DFT results

ZnTe (F-43m) with 6.25% of the Zn atoms replaced by Ga (1.1×10²¹ cm⁻³), without spin-orbit coupling, r2SCAN+rVV10 cell size and shape kept as before doping, periodically spaced neutral dopants
functional: DFT (r2SCAN)
remark: not checked against measurements; its carriers are neither clearly free nor bound
calculated average majority-spin Ga s-level energy in the gap above the valence-band edge: 1.59 eV
calculated onset of the majority-spin Ga s-derived gap state above the VBM: 1.33 eV
calculated upper band edge of the in-gap Ga s level (majority spin) above the VB edge: 1.68 eV
occupancy of the majority-spin in-gap Ga s level: 96 %
Ga character of the majority-spin Ga s level in the band gap: 30 %